Compound; Symmetry; Functional; Mean density of states in a window of roughly ±0.4 eV centred on EF [states/eV per atom]
In5BN5P; Cm; PBEsol; 0.039